r2SCAN+rVV10 run on t-ZrO2 (space group P42/nmc) co-doped with 3.12% Al and 3.12% Gd on cation sites plus 1.56% compensating V_O per O site, stress-free, one quasi-random Zr30AlGdO63 cell finished: effective coordination number of Al = 4.0, mean bond length of Al = 1.819 Å, effective coordination number of Zr = 6.6, mean bond length of Zr = 2.149 Å, effective coordination number of Gd = 7.8, mean bond length of Gd = 2.351 Å
r2SCAN+rVV10 run on lanthanum-doped Al0.83Sc0.17N, hexagonal BN-like polymorph with planarity enforced, 4.17% cation-site doping, stress-free, one quasi-random Al38Sc8La2N48 cell finished: effective coordination number of Al = 4.4, mean bond length of Al = 1.964 Å, effective coordination number of La = 4.9, mean bond length of La = 2.306 Å, effective coordination number of Sc = 4.8, mean bond length of Sc = 2.101 Å